DFT results

diffusion of the Si self-interstitial along the coincidence interface of C54 TiSi2(001) with Si-terminated 3C-SiC(111), matched at 3:7 surface cells, rotated by 10.7°, SiC strained by 1.6% and 1%, with a the shortest axis and c the longest; DFT-r2SCAN (remark: this method missed its lab check; an idealized interface; may depend on the cell's width); segregation energy relative to the same defect in bulk TiSi2 (negative = favourable) -0.70 eV